DFT results

Within r2SCAN+rVV10, CsGdS₂ (space group P6₃/mmc, hexagonal) is found to have a centre of gravity of the occupied S 3p states with respect to the top of the valence band of -1.25 eV.

Within r2SCAN meta-GGA, Zr₃TaV₈ (space group R3m, rhombohedral) is found to have an average Bader volume of Zr of 16.2 Å³, an average Bader volume of Ta of 20.6 Å³ and an average Bader volume of V of 16.0 Å³.